Computed values

Calculations on NaPdGa [P4/nmm] with r²SCAN+rVV10 yield a density of 5.54 g/cm³, a cohesive energy of 3.28 eV/atom and a states at Fermi level of 0.18 per eV per atom.
With r²SCAN, we obtain for In5Ir2Zr4 [P2/m] a density of 9.37 g/cm³, an energy above competing phases of 31 meV/atom, a cohesive energy of 5.07 eV/atom and a states at Fermi level of 0.36 per eV per atom.